{"compound": "orthorhombic Ba-Sr-Pd compound BaSr4Pd2", "space_group": "Ima2", "method": "r2SCAN", "DOS at the Fermi level [per eV per atom]": 0.62}
{"compound": "hexagonal barium zinc germanide Ba4Zn3Ge5", "space_group": "P-6m2", "method": "r2SCAN", "DOS at the Fermi level [per eV per atom]": 0.24}
{"compound": "Cs2BaTlSb2", "space_group": "Pmc21", "method": "r²SCAN+rVV10", "DOS at the Fermi level [per eV per atom]": 0.21}
{"compound": "monoclinic Ca-La-Cu compound CaLaCu2", "space_group": "P2_1/m", "method": "r2SCAN", "DOS at the Fermi level [per eV per atom]": 0.63}
{"compound": "orthorhombic Y-Ni-Pd compound Y2NiPd", "space_group": "Pmn2_1", "method": "r2SCAN", "DOS at the Fermi level [per eV per atom]": 0.72}
{"compound": "Y2NiRuAl", "space_group": "Imm2", "method": "r2SCAN", "DOS at the Fermi level [per eV per atom]": 0.59}
{"compound": "rhombohedral Sr-Ca-Mg-Au compound SrCa2MgAu4", "space_group": "R-3m", "method": "r2SCAN", "DOS at the Fermi level [per eV per atom]": 0.59}
{"compound": "SrPt5Si2", "space_group": "Immm", "method": "r2SCAN", "DOS at the Fermi level [per eV per atom]": 0.31}